Simulation summary

compound  functional  result
film of K2PtCl6(111) on BaCu2O2(100)  r2SCAN+rVV10  interfacial work of separation 0.586 J m⁻²; minimum interfacial distance 2.20 Å; interfacial dipole shift 1.45 eV
Pm-3m HoRh(111) on Fm-3m Au(111), fit 2  r2SCAN+rVV10  interfacial work of separation 2.95 J m⁻²; minimum interfacial distance 2.64 Å; Φ(HoRh) − Φ(Au) -1.25 eV